Formula & Space group & Method & Result \\
\hline
NaSbSeTe & R3m & DFT-r2SCAN & CBM effective mass 0.17 m_0 \\
Co2AuCuSn4 & P-3m1 & DFT-r2SCAN & bulk modulus 113 GPa \\